Simulation summary

Compound & Symmetry & System & Functional & Remark & Net spin on the atom (in its Voronoi cell) [electrons] \\
\hline
A-La$_{2}$O$_{3}$ & - & germanium replacing lanthanum (GeLa), charge 0, spin 1/2, about C3v symmetry, nucleus: La with 7 O at 2.36 to 2.76 Å, 3.91 Å from the atom with the most spin, mean of 6 alike & r²SCAN on HSE06 geometries & this charge is never the stable one & 0.005 \\
4H-SiC & P6$_{3}$mc, no. 186 & beryllium replacing carbon (BeC), 4H polytype, charge -1, spin 1/2, on the quasi-cubic site of C, about Cs symmetry, nucleus: C with 4 Si at 1.86 to 1.90 Å, 3.19 Å from the atom with the most spin, mean of 2 alike & r²SCAN on HSE06 geometries & - & 0.014 \\
baddeleyite-type HfO$_{2}$ & - & magnesium–tungsten defect pair (MgHf–WHf), charge +1, spin 1/2, about C1 symmetry, nucleus: Hf with 7 O at 2.03 to 2.21 Å, 2.17 Å from the atom with the most spin & DD-PBE0 on HSE06 geometries & this charge is never the stable one & -0.012 \\
ordered Hf$_{0.5}$Zr$_{0.5}$O$_{2}$ & Pc, no. 7 & magnesium–tungsten defect pair (MgHf–WHf), polar orthorhombic phase, Hf and Zr in alternate (001) planes, charge +1, spin 1/2, about C1 symmetry, nucleus: W with 7 O at 1.77 to 2.27 Å, part of the defect, 3.77 Å from the atom with the most spin & DD-PBE0 on HSE06 geometries & - & 0.000 \\